{"formula": "Ca7Ag4Si4", "sg": "Imm2", "xc": "r²SCAN", "enthalpy of formation [eV per atom]": -0.43}
{"formula": "NaCl-type vanadium monohydride", "xc": "r²SCAN", "maximum local magnetic moment [Bohr magnetons]": 0.10, "volume magnetization μ0M [T]": 0.10, "abs(P(EF)) [%]": 8}
{"formula": "BaSrSi2 (001)", "sg": "Pmmn", "xc": "PBE", "work function φ [eV]": 1.74}
{"formula": "hP16-WB3", "sg": "P63/mmc", "case": "interstitial H", "xc": "r²SCAN", "interstitial hydrogen binding energy [eV]": -1.26, "relaxation volume of one H interstitial [Å^3]": 2.0, "Δμ_tot of the cell upon incorporation of a single H atom [Bohr magnetons]": 0.00}
{"formula": "YRuGe", "sg": "P4/nmm", "xc": "r²SCAN", "enthalpy of formation [eV per atom]": -0.76}
{"formula": "LaIr2Sn2 (100)", "sg": "P4/nmm", "xc": "learned potential, on a structure that it relaxed and DFT didn't", "ΔE_ads of C* (MLFF energy, MLFF-optimised geometry) [eV]": 2.07}
{"formula": "UOF4", "sg": "R3m", "xc": "r2SCAN+rVV10", "enthalpy of formation [eV per atom]": -3.45, "lab value": "UOF4 (phase not stated): formation enthalpy = -1924.6 kJ/mol (298.15 K)"}
{"formula": "D022 VNi3", "xc": "PBE", "magnetic moment [Bohr magnetons per atom]": 0.00}
{"formula": "Pt3TlGa2", "sg": "P6/mmm", "xc": "PBE", "magnetic moment [Bohr magnetons per atom]": 0.00}
{"formula": "Sr2Br3Cl", "sg": "Pn-3m", "xc": "r2SCAN+rVV10", "magnetic moment [Bohr magnetons per atom]": 0.00}
{"formula": "20 um 3C-C with 2E15/cm3 doping", "xc": "PBE electron-phonon scattering with PBE bands corrected to HSE06, in an energy-diffusion equation", "electron drift velocity at breakdown [10⁷ cm/s]": 1.79}
{"formula": "ThNiC2", "sg": "Amm2", "case": "(111) surface", "xc": "RPBE", "remark": "on the ThNi side of (111), nearest to Ni", "RPBE energy barrier for dissociative chemisorption of N2(g) [eV]": 1.00, "DFT-RPBE N2 dissociation barrier relative to the adsorbed molecule [eV]": 1.50, "ETS for N2 dissociation in RPBE [eV]": 1.00, "RPBE dissociative adsorption energy of N2 (adjacent fragments) [eV]": -0.16}
{"formula": "HfO2: polar orthorhombic HfO2 with 1 La and 1 Zr added, and 2 Hf and 1 O removed, in charge state −2, structure 04679a", "xc": "Our DFT code (PBEsol)", "ΔE vs. initial structure [eV]": -0.45}
{"formula": "Zr2ReCu", "sg": "Fm-3m", "case": "(110) surface", "xc": "r2SCAN+rVV10", "work function φ [eV]": 4.09}
{"formula": "UCoSn (0001)", "sg": "P-62m", "xc": "RPBE", "Ead of H using RPBE [eV]": -0.85, "CO adsorption energy using the revised PBE functional of Hammer, Hansen and Nørskov [eV]": -2.84, "RPBE adsorption energy of H relative to that of CO [eV]": 1.99}
{"formula": "Ge: germanium with 2 O and 1 Si added, structure 567f3b", "xc": "Our DFT code (PBEsol)", "ΔE vs. initial structure [eV]": 0.79}
{"formula": "Ra2SrTeO6", "sg": "Fm-3m", "xc": "r²SCAN", "high-frequency relative permittivity": 3.68, "lowest zone-center optical phonon frequency [cm⁻¹]": 42, "maximum phonon frequency ω_max at Γ (with NAC) [cm⁻¹]": 725}
{"formula": "hunchunite (Au2Pb)", "xc": "r²SCAN", "calculated bandgap [eV]": 0.00, "lab value": "band gap = 0 eV (a metal, no gap)"}
{"formula": "Ga-doped Ge with a doping level of 10^20.45 cm⁻³ and a growth temperature of 450 °C", "xc": "HSE (25% exact exchange in Si, 33% in Ge) defect energies in mass action", "log₁₀(p/cm⁻³)": 20.45}
{"formula": "Pb2LaF7", "sg": "I4/mmm", "xc": "r2SCAN+rVV10", "ρ [g/cm3]": 7.63, "E_compound − E_competing phases [meV per atom]": 91, "cohesive energy [eV per atom]": 4.95}
{"formula": "Sn point defect in the Al27Ga21N48 host", "xc": "Our DFT code (r2SCAN, Freysoldt)", "energy depth of the (+/−) defect level [eV]": -0.0577, "correlation energy (U) [eV]": 0.205, "optical ionisation energy [eV]": 1.17}
{"formula": "TbNi2BeB5", "sg": "Imm2", "xc": "r²SCAN", "remark": "4f moments left out", "magnetic moment [Bohr magnetons per atom]": 0.00}
{"formula": "TmScPt", "sg": "Pnma", "xc": "r²SCAN", "remark": "4f moments left out", "magnetic moment [Bohr magnetons per atom]": 0.00}
{"formula": "TiN/1.8 nm HfO2/0.4 nm SiO2 gate stack with 3 N in the O layer and 4 Ru in the contact atomic layer", "xc": "VASP (PBE)", "threshold voltage (Vt) [V]": 0.349, "log10 of the gate leakage current density [A/cm²]": -2.29, "channel charge density [10¹²/cm²]": 7.08, "effective WF [eV]": 4.54}